{"compound": "the aqueous cleavage of the Si-Ge bond of SiH(OH)2-GeH3 (a cluster model of SiGe) by HF2⁻ with NH4⁺", "system": "3 further explicit waters, etchant at 1 mol/L, its parts already together, associative path", "method": "ωB97M-V/C-PCM//B3LYP-D4", "remark": "this method missed its lab check; ωB97M-V's barriers for Ge and SiGe are far above those from measured etch rates", "ΔG‡ at 25 °C (maximum rise in G from the reactants or any prior minimum) [kJ mol⁻¹]": 60.6, "per-bond log10 TST rate (rate in s⁻¹) for 1 M preassociated etchant at T = 25 °C": 2.2}
{"compound": "the aqueous cleavage of the Si-Si bond of SiH2(SiH3)-SiH3 (a cluster model of silicon) by water", "system": "4 further explicit waters, in pure water, direct path with no adduct", "method": "DLPNO-CCSD(T)/CBS//B3LYP-D4 plus ωB97M-V/SMD solvation", "remark": "this method missed its lab check", "ΔG‡ at 25 °C (maximum rise in G from the reactants or any prior minimum) [kJ mol⁻¹]": 148.8, "log10 of the Eyring rate constant per bond (s⁻¹) in pure water at 25 °C": -13.3}
{"compound": "the aqueous cleavage of the Ge-H bond of GeH(SiH3)2-H (a cluster model of SiGe) by water (helped by NH3)", "system": "3 further explicit waters, etchant at 1 mol/L, direct path with no adduct", "method": "r2SCAN-D4/SMD//B3LYP-D4", "remark": "this method missed its lab check; ωB97M-V's barriers for Ge and SiGe are far above those from measured etch rates", "ΔG‡ at 25 °C (maximum rise in G from the reactants or any prior minimum) [kJ mol⁻¹]": 127.0, "log10 k (Eyring, per bond, k in s⁻¹, 25 °C, 1 M etchant)": -9.4}
{"compound": "Si-Si bond of the silicon cluster model Si(OH)3-Si(OH)3 undergoing oxidation by HO2⁻ in aqueous solution", "system": "microsolvated by 3 additional H2O, etchant at 1 M, multistep oxidative route, not the lowest identified", "method": "ωB97M-V/SMD//B3LYP-D4", "remark": "this method missed its lab check", "ΔG‡ at 25 °C (maximum rise in G from the reactants or any prior minimum) [kJ mol⁻¹]": 29.7}
{"compound": "aqueous-phase hydrolysis of the Si-O linkage by H3O⁺ in the Si(OH)3-OSi(OH)2F cluster representing SiO2", "system": "associative attack at 1 molar etchant, with 3 more water molecules included explicitly", "method": "r2SCAN-D4/SMD//B3LYP-D4", "remark": "this method missed its lab check; a structure keeps a stray imaginary mode; probably too high, as the hydronium must stay beside the bond", "ΔG‡ at 25 °C (maximum rise in G from the reactants or any prior minimum) [kJ mol⁻¹]": 82.4, "log10 k (Eyring, per bond, k in s⁻¹, 25 °C, 1 M etchant)": -1.6}
{"compound": "the aqueous cleavage of the Si-O bond of SiF3-OSiH3 (a cluster model of SiO2) by NH3", "system": "3 further explicit waters, etchant at 1 mol/L, associative path", "method": "ωB97M-V/C-PCM//B3LYP-D4", "remark": "this method missed its lab check; another of the molecules may react from a side branch more easily", "ΔG‡ at 25 °C (maximum rise in G from the reactants or any prior minimum) [kJ mol⁻¹]": 37.2, "log10 k (Eyring, per bond, k in s⁻¹, 25 °C, 1 M etchant)": 6.3}
{"compound": "the aqueous cleavage of the Ge-H bond of GeH2(GeH3)-H (a cluster model of germanium) by acid hydrolysis with H3O⁺", "system": "3 further explicit waters, etchant at 1 mol/L, direct path with no adduct", "method": "PBE0-D3(BJ)/SMD//B3LYP-D4", "remark": "this method missed its lab check; ωB97M-V's barriers for Ge and SiGe are far above those from measured etch rates", "ΔG‡ at 25 °C (maximum rise in G from the reactants or any prior minimum) [kJ mol⁻¹]": 140.2, "log10 k (Eyring, per bond, k in s⁻¹, 25 °C, 1 M etchant)": -11.8}
{"compound": "the aqueous cleavage of the Ge-O bond of GeF3-OSi(OH)3 (a cluster model of a silicate of Ge) by HF", "system": "3 further explicit waters, etchant at 1 mol/L, an alternative to the lowest path found, associative path", "method": "PBE0-D3(BJ)/SMD//B3LYP-D4", "remark": "this method missed its lab check; rough, as a constrained structure stands in for a saddle", "ΔG‡ at 25 °C (maximum rise in G from the reactants or any prior minimum) [kJ mol⁻¹]": 46.5}
{"compound": "OH⁻-induced splitting of the Ti–O bond in a water-solvated titanium silicate cluster (TiF3-OSi(OH)3)", "system": "hydrolysis in 1 M etchant with 3 extra explicit solvent waters", "method": "PBE0-D3(BJ)/SMD//B3LYP-D4", "remark": "this method missed its lab check; the metal has fewer neighbors than in many solids, so may react far more easily than its film; the metal may hold too few waters; ωB97M-V's barriers on metals are below measured ones; forms with a further bridge, which can be much lower, were left out", "ΔG‡ at 25 °C (maximum rise in G from the reactants or any prior minimum) [kJ mol⁻¹]": 24.2, "log10 k (Eyring, per bond, k in s⁻¹, 25 °C, 1 M etchant)": 8.5}
{"compound": "the aqueous cleavage of the Si-N bond of SiF3-N(SiH3)2 (a cluster model of silicon nitride) by water", "system": "no further explicit waters, etchant at 1 mol/L, an alternative to the lowest path found, associative path", "method": "ωB97M-V/C-PCM//B3LYP-D4", "remark": "this method missed its lab check; ωB97M-V's Si-N barriers are far below those from measured etch rates", "ΔG‡ at 25 °C (maximum rise in G from the reactants or any prior minimum) [kJ mol⁻¹]": 114.0}
{"compound": "aqueous-phase hydrolysis of the Ge-Si linkage by H3O⁺ in the GeH2(OH)-SiH3 cluster representing SiGe", "system": "1 M etchant, 3 more waters treated explicitly, associative channel, distinct from the lowest-lying path found", "method": "PBE0-D3(BJ)/SMD//B3LYP-D4", "remark": "this method missed its lab check; rough, as a constrained structure stands in for a saddle; probably too high, as the hydronium must stay beside the bond; ωB97M-V's barriers for Ge and SiGe are far above those from measured etch rates", "ΔG‡ at 25 °C (maximum rise in G from the reactants or any prior minimum) [kJ mol⁻¹]": 196.5}
{"compound": "reaction of the SiGe model cluster Ge(SiH3)3-SiH3 with HF2⁻ and NH4⁺ in water that breaks the Ge–Si bond", "system": "explicit solvation by 3 extra waters, 1 molar etchant in preassociated form, direct channel, not via an adduct", "method": "r2SCAN-D4/SMD//B3LYP-D4", "remark": "this method missed its lab check; ωB97M-V's barriers for Ge and SiGe are far above those from measured etch rates", "ΔG‡ at 25 °C (maximum rise in G from the reactants or any prior minimum) [kJ mol⁻¹]": 182.4, "per-bond log10 TST rate (rate in s⁻¹) for 1 M preassociated etchant at T = 25 °C": -19.2}
{"compound": "Ge(OH)3-OH + H2O2 in water, Ge-O cleavage with the O-O bond of H2O2 preserved", "system": "associative attack at 1 molar etchant, with 3 more water molecules included explicitly", "method": "LC-ωPBE-D3(BJ)/SMD//B3LYP-D4", "remark": "this method missed its lab check", "ΔG‡ at 25 °C (maximum rise in G from the reactants or any prior minimum) [kJ mol⁻¹]": 58.9, "log10 k (Eyring, per bond, k in s⁻¹, 25 °C, 1 M etchant)": 2.5}
{"compound": "the aqueous cleavage of the Si-H bond of SiH(CH3)2-H (a cluster model of hydrogen-rich SiC or SiCO) by HF2⁻", "system": "3 further explicit waters, etchant at 1 mol/L, direct path with no adduct", "method": "r2SCAN-D4/SMD//B3LYP-D4", "remark": "this method missed its lab check", "ΔG‡ at 25 °C (maximum rise in G from the reactants or any prior minimum) [kJ mol⁻¹]": 77.5, "log10 k (Eyring, per bond, k in s⁻¹, 25 °C, 1 M etchant)": -0.8}
{"compound": "water-induced Hf–O bond scission in aqueous Hf(OH)F2-OHf(OH)3 (a molecular model of HfO2)", "system": "microsolvated by 3 additional waters, hydrolysis in pure water", "method": "ωB97M-V/SMD//B3LYP-D4", "remark": "this method missed its lab check; the metal has fewer neighbors than in many solids, so may react far more easily than its film; the metal may hold too few waters; ωB97M-V's barriers on metals are below measured ones; forms with a further bridge, which can be much lower, were left out", "ΔG‡ at 25 °C (maximum rise in G from the reactants or any prior minimum) [kJ mol⁻¹]": 62.8, "log10 of the Eyring rate constant per bond (s⁻¹) in pure water at 25 °C": 1.8}
{"compound": "aqueous reaction Si(CH3)2(OH)-OH + H2O (Si–O cleavage, low-k organosilicate cluster model)", "system": "pure water, 3 explicit water molecules added, via the associative pathway", "method": "r2SCAN-D4/SMD//B3LYP-D4", "remark": "this method missed its lab check", "ΔG‡ at 25 °C (maximum rise in G from the reactants or any prior minimum) [kJ mol⁻¹]": 122.7, "log10 of the Eyring rate constant per bond (s⁻¹) in pure water at 25 °C": -8.7}
{"compound": "Si nitride Si-N bond cleavage by HF2⁻ (Si(NH2)3-NH2 cluster, aqueous phase)", "system": "1 M etchant, 4 more waters treated explicitly, associative channel, distinct from the lowest-lying path found", "method": "ωB97M-V/C-PCM//B3LYP-D4", "remark": "this method missed its lab check; ωB97M-V's Si-N barriers are far below those from measured etch rates", "ΔG‡ at 25 °C (maximum rise in G from the reactants or any prior minimum) [kJ mol⁻¹]": 48.9}
{"compound": "the aqueous oxidation of the Ge-Ge bond of GeH(GeH3)(OH)-GeH3 (a cluster model of germanium) by H2O2 with HCl", "system": "3 further explicit waters, etchant at 1 mol/L, its parts already together, multistep oxidation", "method": "LC-ωPBE-D3(BJ)/SMD//B3LYP-D4", "remark": "this method missed its lab check; ωB97M-V's barriers for Ge and SiGe are far above those from measured etch rates", "ΔG‡ at 25 °C (maximum rise in G from the reactants or any prior minimum) [kJ mol⁻¹]": 142.7, "per-bond log10 TST rate (rate in s⁻¹) for 1 M preassociated etchant at T = 25 °C": -12.2}
{"compound": "reaction in which HO2⁻ in water oxidizes the silicon–silicon bond of the Si model cluster SiH(SiH3)F-SiH3", "system": "microsolvated by 3 additional H2O, c(etchant) = 1 mol/L, oxidation in multiple steps", "method": "ωB97M-V/SMD//B3LYP-D4", "remark": "this method missed its lab check; another of the molecules may react from a side branch more easily", "ΔG‡ at 25 °C (maximum rise in G from the reactants or any prior minimum) [kJ mol⁻¹]": 32.9, "log10 k (Eyring, per bond, k in s⁻¹, 25 °C, 1 M etchant)": 7.0}
{"compound": "aqueous-phase hydrolysis of the Si-O linkage by H3O⁺ in the Si(OH)F2-OSiH3 cluster representing SiO2", "system": "associative attack at 1 molar etchant, with 4 more water molecules included explicitly", "method": "r2SCAN-D4/SMD//B3LYP-D4", "remark": "this method missed its lab check; probably too high, as the hydronium must stay beside the bond", "ΔG‡ at 25 °C (maximum rise in G from the reactants or any prior minimum) [kJ mol⁻¹]": 57.8, "log10 k (Eyring, per bond, k in s⁻¹, 25 °C, 1 M etchant)": 2.7}
{"compound": "Ge–Ge bond scission in Ge(OH)3-GeH3 (Ge cluster model) by aqueous OH⁻ in the presence of N(CH3)4⁺", "system": "3 additional explicit water molecules, 1 M preassociated etchant, associative pathway", "method": "ωB97M-V/C-PCM//B3LYP-D4", "remark": "this method missed its lab check; ωB97M-V's barriers for Ge and SiGe are far above those from measured etch rates", "ΔG‡ at 25 °C (maximum rise in G from the reactants or any prior minimum) [kJ mol⁻¹]": 58.4, "per-bond log10 TST rate (rate in s⁻¹) for 1 M preassociated etchant at T = 25 °C": 2.6}
{"compound": "acid hydrolysis of the Si–N bond in the silicon nitride cluster model SiF3-N(SiH3)2 by H3O⁺ in aqueous solution", "system": "1 extra explicit H2O, 1 M etchant, associative mechanism", "method": "DLPNO-CCSD(T)/CBS//B3LYP-D4 plus ωB97M-V/SMD solvation", "remark": "this method missed its lab check; with so few waters the barrier may be far off; ωB97M-V's Si-N barriers are far below those from measured etch rates", "ΔG‡ at 25 °C (maximum rise in G from the reactants or any prior minimum) [kJ mol⁻¹]": 93.4, "log10 k (Eyring, per bond, k in s⁻¹, 25 °C, 1 M etchant)": -3.6}
{"compound": "aqueous cleavage of the Si-O bond of Si(OH)2-O in the ring Si(OH)2O(SiH2O)4 (a cluster model of SiO2) by F⁻ with NH4⁺", "system": "3 additional explicit water molecules, 1 M preassociated etchant, associative pathway", "method": "ωB97M-V/SMD//B3LYP-D4", "remark": "this method missed its lab check", "ΔG‡ at 25 °C (maximum rise in G from the reactants or any prior minimum) [kJ mol⁻¹]": 54.6, "per-bond log10 TST rate (rate in s⁻¹) for 1 M preassociated etchant at T = 25 °C": 3.2}
{"compound": "Si nitride Si-N bond cleavage by OH⁻ (SiF3-NHSiH3 cluster, aqueous phase)", "system": "associative attack at 1 molar etchant, with 6 more water molecules included explicitly", "method": "r2SCAN-D4/SMD//B3LYP-D4", "remark": "this method missed its lab check; ωB97M-V's Si-N barriers are far below those from measured etch rates", "ΔG‡ at 25 °C (maximum rise in G from the reactants or any prior minimum) [kJ mol⁻¹]": 55.0, "log10 k (Eyring, per bond, k in s⁻¹, 25 °C, 1 M etchant)": 3.2}
{"compound": "aqueous hydrolysis of Si(OH)3-OH at the Si–O linkage", "system": "pure water, 4 explicit water molecules added, via the associative pathway", "method": "DLPNO-CCSD(T)/CBS//B3LYP-D4 plus ωB97M-V/SMD solvation", "remark": "this method missed its lab check", "ΔG‡ at 25 °C (maximum rise in G from the reactants or any prior minimum) [kJ mol⁻¹]": 97.7, "log10 of the Eyring rate constant per bond (s⁻¹) in pure water at 25 °C": -4.3}
{"compound": "Ga–As bond cleavage in GaCl2(H2O)-AsH2 (a cluster model of GaAs) by HBr in aqueous solution", "system": "3 additional explicit water molecules, 1 M preassociated etchant, incoming ligand binds to the metal first", "method": "PBE0-D3(BJ)/SMD//B3LYP-D4", "remark": "this method missed its lab check; the metal has fewer neighbors than in many solids, so may react far more easily than its film; the metal may hold too few waters; ωB97M-V's barriers on metals are below measured ones", "ΔG‡ at 25 °C (maximum rise in G from the reactants or any prior minimum) [kJ mol⁻¹]": 39.8, "per-bond log10 TST rate (rate in s⁻¹) for 1 M preassociated etchant at T = 25 °C": 5.8}
{"compound": "aqueous cleavage of the Si-Si bond of SiF3-SiH2PH2 (a cluster model of phosphorus-doped silicon) by water", "system": "pure water, 3 explicit water molecules added, via the associative pathway", "method": "ωB97M-V/SMD//B3LYP-D4", "remark": "this method missed its lab check", "ΔG‡ at 25 °C (maximum rise in G from the reactants or any prior minimum) [kJ mol⁻¹]": 90.4, "log10 of the Eyring rate constant per bond (s⁻¹) in pure water at 25 °C": -3.0}
{"compound": "the aqueous oxidation of the Si-Si bond of Si(OH)3-SiH2F (a cluster model of silicon) by HO2⁻", "system": "3 further explicit waters, etchant at 1 mol/L, multistep oxidation", "method": "DLPNO-CCSD(T)/CBS//B3LYP-D4 plus ωB97M-V/SMD solvation", "remark": "this method missed its lab check", "ΔG‡ at 25 °C (maximum rise in G from the reactants or any prior minimum) [kJ mol⁻¹]": 22.7, "log10 k (Eyring, per bond, k in s⁻¹, 25 °C, 1 M etchant)": 8.8}
{"compound": "rupture of the Sn–O linkage of SnF3–OSi(OH)3 (a molecular model of tin silicate) on reaction with H3PO4 in water", "system": "with 3 extra explicit water molecules and 1 M etchant, route where the new group first attaches to the metal", "method": "PBE0-D3(BJ)/SMD//B3LYP-D4", "remark": "this method missed its lab check; the metal has fewer neighbors than in many solids, so may react far more easily than its film; the metal may hold too few waters; ωB97M-V's barriers on metals are below measured ones; forms with a further bridge, which can be much lower, were left out", "ΔG‡ at 25 °C (maximum rise in G from the reactants or any prior minimum) [kJ mol⁻¹]": 66.5, "log10 k (Eyring, per bond, k in s⁻¹, 25 °C, 1 M etchant)": 1.1}
{"compound": "Ge–Ge bond scission in the Ge model cluster Ge(GeH3)(OH)2–GeH3 by F⁻(aq)", "system": "associative attack at 1 molar etchant, with 4 more water molecules included explicitly", "method": "r2SCAN-D4/SMD//B3LYP-D4", "remark": "this method missed its lab check; ωB97M-V's barriers for Ge and SiGe are far above those from measured etch rates", "ΔG‡ at 25 °C (maximum rise in G from the reactants or any prior minimum) [kJ mol⁻¹]": 97.4, "log10 k (Eyring, per bond, k in s⁻¹, 25 °C, 1 M etchant)": -4.3}
{"compound": "peracetic-acid-mediated oxidation of the Si-Si bond of SiF3-Si(SiH3)2GeH3 (cluster model for SiGe) in water", "system": "microsolvated by 3 additional H2O, c(etchant) = 1 mol/L, oxidation in multiple steps", "method": "ωB97M-V/C-PCM//B3LYP-D4", "remark": "this method missed its lab check", "ΔG‡ at 25 °C (maximum rise in G from the reactants or any prior minimum) [kJ mol⁻¹]": 53.5, "log10 k (Eyring, per bond, k in s⁻¹, 25 °C, 1 M etchant)": 3.4}
{"compound": "the aqueous oxidation of the Si-H bond of SiH(SiH3)(OH)-H (a cluster model of silicon) by H2O2", "system": "3 further explicit waters, etchant at 1 mol/L, an alternative to the lowest path found, multistep oxidation", "method": "LC-ωPBE-D3(BJ)/SMD//B3LYP-D4", "remark": "this method missed its lab check", "ΔG‡ at 25 °C (maximum rise in G from the reactants or any prior minimum) [kJ mol⁻¹]": 151.2}